At the r²SCAN level, Al3Ir2NiTiSc2 (Amm2) shows a permittivity at 633 nm (ε1) of 0.18 and a permittivity at 633 nm (ε2) of 21.
According to r²SCAN, SnAgLa6 (I4/mmm) has a permittivity at 633 nm (ε1) of -9.4 and a permittivity at 633 nm (ε2) of 22.
According to r²SCAN, NiLa2C4 (Ibam) has a permittivity at 633 nm (ε1) of 4.0 and a permittivity at 633 nm (ε2) of 12.
According to r²SCAN, In4Mg2Sc (Cmmm) has a permittivity at 633 nm (ε1) of -9.6 and a permittivity at 633 nm (ε2) of 21.
At the r²SCAN level, Al2Mg (Fd-3m) shows a permittivity at 633 nm (ε1) of -41 and a permittivity at 633 nm (ε2) of 31.
According to r²SCAN, ZnNiMgY (F-43m) has a permittivity at 633 nm (ε1) of -7.0 and a permittivity at 633 nm (ε2) of 10.
According to r²SCAN, In3PtRh2 (P-3m1) has a permittivity at 633 nm (ε1) of -1.3 and a permittivity at 633 nm (ε2) of 12.
At the r²SCAN level, AlZn11Mg (C2/m) shows a permittivity at 633 nm (ε1) of -35 and a permittivity at 633 nm (ε2) of 33.
At the r²SCAN level, Zr2AgZn2 (P4/mbm) shows a permittivity at 633 nm (ε1) of -3.9 and a permittivity at 633 nm (ε2) of 20.
According to r²SCAN, Ga2Cu2La (P4/nmm) has a permittivity at 633 nm (ε1) of -5.9 and a permittivity at 633 nm (ε2) of 13.
According to r²SCAN, Ca3LaIr (C2/m) has a permittivity at 633 nm (ε1) of -5.0 and a permittivity at 633 nm (ε2) of 8.3.
According to r²SCAN, Ho5Au2Sb (I4/mcm) has a permittivity at 633 nm (ε1) of -3.5 and a permittivity at 633 nm (ε2) of 14.
According to r²SCAN, ZnNi3Mg2 (P63/mmc) has a permittivity at 633 nm (ε1) of -11 and a permittivity at 633 nm (ε2) of 17.
According to r²SCAN, Y3Ru2 (P63/m) has a permittivity at 633 nm (ε1) of 0.08 and a permittivity at 633 nm (ε2) of 23.
According to r²SCAN, TiFeAs (P4/nmm) has a permittivity at 633 nm (ε1) of -3.1 and a permittivity at 633 nm (ε2) of 24.
At the r²SCAN level, Cr2CoRh (Pmmm) shows a permittivity at 633 nm (ε1) of 6.3 and a permittivity at 633 nm (ε2) of 22.